Calculated properties

According to RPBE//rev-vdW-DF2, CCO* dissociation to C2* + O* at the (10-15) surface of ruthenium (remark: not checked against measurements) has a reaction energy with each species adsorbed separately of -0.85 eV.

According to r2SCAN+rVV10, the reaction N-H* + BuCHCH2 → N-(BuCHCH2·H)* (BuCHCH2 = 1-hexene) on amorphous Si3N4 with 4.3 NH2 and 4.3 NH per nm² (1.16 nm² cell) (remark: not checked against measurements; its edge-sharing tetrahedra may be unusually reactive; one patch of a glass that a learned potential made; the slab has a lower form) has a reaction energy from the separated reactants to the adsorbed products of -1.08 eV.

According to r2SCAN+rVV10, the reaction O-H* + MoO2Cl2 → O-MoO2Cl* + HCl at a full inhibitor layer of hexanethiol (bound by HexSH + OH* → C6H13S* + H2O; 4.5 per nm²), less one molecule per cell, on a-Al2O3 (7.2 OH/nm²) (1.11 nm² supercell) (remark: not checked against measurements; one patch of a glass that a learned potential made; the separated products may be too high; the slab has a lower form) has a reaction energy from the separated reactants to the separated products of 0.35 eV.

According to r2SCAN+rVV10//rev-vdW-DF2, H loss from cyclo[C(CH3)CH2CH2CH2CH]* to the surface, giving cyclo[C(CH3)CH2CH2CHCH]* + H*, on Pt(111) (remark: not checked against measurements) has a reaction energy with each species adsorbed separately of -0.38 eV.

At the RPBE//rev-vdW-DF2 level, the reaction Mo((CH3)3CN)(NH2)* → Mo((CH3)3CN)(NH)* + H* on Mo/N-terminated β-Mo2N(001) (remark: this method puts whole depositions too far uphill; the program warned about an electronic state) shows a reaction energy with each species adsorbed separately of 0.03 eV.

At the rev-vdW-DF2 level, SiH2Br2* dissociation to SiH2Br* + Br* at the (110) surface of molybdenum (remark: not checked against measurements) shows a reaction energy with each species adsorbed separately of -1.12 eV.

According to rev-vdW-DF2//r2SCAN+rVV10, the reaction H2O(g) → OH* + H* (dissociative adsorption; OH goes to the Si atom and H to the C atom) at an atom of a step's edge and the lower terrace's nearest (bare C and bare Si) on otherwise hydrogen-covered (0001) face of 4H-SiC with bilayer steps (2.62 nm² surface cell) (remark: not checked against measurements) has a reaction energy relative to the separated reactants of -4.52 eV.

At the HSE06-D3(BJ)//r2SCAN+rVV10 level, the reaction Cl* + H* → HCl(g) (recombinative desorption) at the two atoms of one dimer (Si-Cl and Si-H) on otherwise clean silicon(001)-2×1 with one germanium atom in the nearest like top site not bonded to the site (2.36 nm² surface cell) (remark: not checked against measurements) shows a reaction energy to the separated products of 2.83 eV.

At the ωB97M-V//r2SCAN+rVV10 level, the reaction [C2H3O2]* + Ta(NMe2)5 → NMe2* + [C2H3O2]Ta(NMe2)4 (Ta(NMe2)5 = pentakis(dimethylamido)tantalum) at a full inhibitor layer of acetic acid (bound by AcOH + OH* → C2H3O2* + H2O; 3.4 per nm²), less one molecule per cell, on amorphous SiO2 with 4.1 OH per nm² (1.45 nm² cell) (remark: not checked against measurements; one patch of a glass that a learned potential made; the slab has a lower form) shows a reaction energy from the separated reactants to the adsorbed products of -0.95 eV.

At the rev-vdW-DF2 level, SiHI* -> SiI* + H* on RhSi(011) with the MnP structure, Si-terminated, in the b < a < c setting (remark: not checked against measurements) shows a reaction energy with each species adsorbed separately of 0.15 eV.

According to rev-vdW-DF2//r2SCAN+rVV10, the reaction O-H* + HfCp2Cl2 → O-Hf(C5H5)Cl2* + CpH (HfCp2Cl2 = dichlorobis(cyclopentadienyl)hafnium) on hydroxylated ZrO2(-111) in the monoclinic phase, with 4.5 bridging OH/nm² (1.33 nm² supercell) (remark: not checked against measurements; other bonds change too; the gaseous product is hardly bound there) has a reaction energy from the separated reactants to the adsorbed products of -0.59 eV.

According to optB88-vdW//r2SCAN+rVV10, the reaction Si-H* + MoO2Cl2 → Si-Cl* + MoHO2Cl at a full inhibitor layer of butylphosphonic acid (bound by BuPO3H2 + H* → PC4H10O3* + H2; 5.1 per nm²) on H-capped silicon (100)-(2×1) surface, one H on each atom of the dimers (1.18 nm² supercell) (remark: not checked against measurements) has a reaction energy from the separated reactants to the separated products of 1.27 eV.

At the r2SCAN+rVV10//rev-vdW-DF2 level, scission of chemisorbed CH2CH into adsorbed CH2C and adsorbed H on CsCl-type RuSi(110) with Ru/Si termination (remark: not checked against measurements) shows a reaction energy with each species adsorbed separately of 0.10 eV.

At the optB88-vdW//rev-vdW-DF2 level, the reaction Rh(CH3)Cl2* + H* → RhCl2* + CH4* on Rh(111) (remark: this method puts whole depositions too far uphill) shows a reaction energy with each species adsorbed separately of -0.26 eV.

According to r2SCAN+rVV10, the reaction [C2H5S]* + HfCp(NMe2)3 → NMe2* + [C2H5S]Hf(C5H5)(NMe2)2 (HfCp(NMe2)3 = (cyclopentadienyl)tris(dimethylamido)hafnium) at a full inhibitor layer of ethanethiol (bound by EtSH + OH* → C2H5S* + H2O; 3.3 per nm²) on a-HfO2 (6.7 OH/nm²) (1.19 nm² supercell) (remark: not checked against measurements; one patch of a glass that a learned potential made) has a reaction energy from the separated reactants to the adsorbed products of -0.57 eV.

At the RPBE//rev-vdW-DF2 level, CH3NCH2(a) → CH3NCH(a) + H(a) on IrAl(110)-Al/Ir (remark: not checked against measurements) shows a reaction energy with each species adsorbed separately of -0.50 eV.

At the r2SCAN+rVV10//rev-vdW-DF2 level, *CH3C(O)CHCHCHCH + *O → *CH2C(O)CHCHCHCH + *OH on Ir(211) (remark: not checked against measurements) shows a reaction energy with each species adsorbed separately of -0.51 eV.

According to RPBE//rev-vdW-DF2, formation of NH2* and HCl* from NH3* and Cl* on Al-terminated γ-TiAl(110) (remark: not checked against measurements) has a reaction energy with each species adsorbed separately of 0.99 eV.

At the r2SCAN+rVV10 level, the reaction H* + H* → H2(g) (recombinative desorption) at neighbouring atoms of two dimers in one row (Si-H and Si-H) on H-covered Si(001)-2×1, with one Sn atom just under the site (2.36 nm² cell) (remark: not checked against measurements) shows a reaction energy to the separated products of 2.32 eV, a surface reaction energy excluding product desorption of 2.29 eV and a desorption energy of the gas-phase product of 0.04 eV.

At the RPBE//rev-vdW-DF2 level, COH(a) → OH(a) + C(a), CoSi2(111), Si termination (remark: not checked against measurements; the surface itself rearranges) shows a reaction energy with each species adsorbed separately of 0.08 eV.

According to RPBE//rev-vdW-DF2, CHCHCH* → C2H2* + CH* on Si-terminated tetragonal MoSi2(112) (remark: not checked against measurements; the surface itself rearranges) has a reaction energy with each species adsorbed separately of 0.01 eV.

According to optB88-vdW//rev-vdW-DF2, the reaction Si3H8* + F* → SiH3SiH2SiH2* + HF* on Si-terminated C54-TiSi2(111) (remark: not checked against measurements) has a reaction energy with each species adsorbed separately of 0.90 eV.

According to r2SCAN+rVV10//rev-vdW-DF2, SiF2(CH3)2* dissociation to SiF(CH3)2* + F* at the (110) surface of tungsten (remark: not checked against measurements) has a reaction energy with each species adsorbed separately of -0.65 eV.

According to r2SCAN+rVV10, the reaction [C2H5S]* + Ru(tmm)(CO)3 → [C2H5S]Ru(tmm)(CO)2* + CO (Ru(tmm)(CO)3 = tricarbonyl(trimethylenemethane)ruthenium) at a full inhibitor layer of ethanethiol (bound by EtSH → C2H5S* + ½ H2; 5.0 per nm²), less one molecule per cell, on bare (100) face of TiN (1.78 nm² supercell) (remark: not checked against measurements; the separated products may be too high) has a reaction energy from the separated reactants to the separated products of 0.45 eV.

According to rev-vdW-DF2//r2SCAN+rVV10, the reaction BuSH → SBu* + H* (by S-H scission, opening one of the surface's Si-N bonds; BuSH = butanethiol) on a-Si2N2O surface with 1.7 NH2 nm⁻², 3.4 OH nm⁻² and 3.4 NH nm⁻² (1.18 nm² supercell) (remark: not checked against measurements; its edge-sharing tetrahedra may be unusually reactive; one patch of a glass that a learned potential made; the slab has a lower form) has a reaction energy from the separated reactants to the adsorbed products of -0.80 eV.

At the r2SCAN on r2SCAN+rVV10 geometries level, the reaction Si-O + HF → Si-F + H-O of one molecule with one Si-O bond in amorphous Si44O66 (SiOₓ, x = 1.5) (mean of representative bonds, n = 3) (remark: the same calculation in r2SCAN+rVV10 missed its lab check on reaction energies; the glass is a bond-switching model) shows a reaction energy relative to the gas-phase molecule and the pristine glass (negative = exothermic) of 0.38 eV.

At the rev-vdW-DF2//r2SCAN+rVV10 level, the reaction GeH4(g) + Cl* → GeH3* + HCl(g) (exchange with a surface group; the two bonds swap partners) at a surface Ge atom on chlorine-covered germanium (110) surface (1.36 nm² surface cell) (remark: not checked against measurements; a state may be no true minimum; includes the strain of a crowded layer) shows a reaction energy from separated reactants to adsorbed products, before desorption of 1.85 eV.

According to optB88-vdW//rev-vdW-DF2, SiH2CH2CHCH2(a) → SiHCH2CHCH2(a) + H(a) on NiSi(111)-Ni/Si (remark: not checked against measurements; the surface itself rearranges) has a reaction energy with each species adsorbed separately of -0.53 eV.

According to r2SCAN+rVV10//rev-vdW-DF2, AlH(CH3)(a) → Al(CH3)(a) + H(a) on RhAl(110)-Al/Rh (remark: this method puts whole depositions too far uphill; a bond is so stretched that an adsorbate may be little more than its pieces) has a reaction energy with each species adsorbed separately of -0.06 eV.

According to rev-vdW-DF2, the reaction CH2CHCH* + O* → CH2CCH* + OH* on Cu(111) (remark: not checked against measurements) has a reaction energy with each species adsorbed separately of -0.17 eV.

At the optB88-vdW//rev-vdW-DF2 level, the reaction Al(hfac)I2* → AlI2* + hfac* on Al-terminated θ-CuAl2(001) (hfac: hexafluoroacetylacetonate) (remark: this method puts whole depositions too far uphill; an adsorbate has partly split; the surface itself rearranges) shows a reaction energy with each species adsorbed separately of -0.26 eV.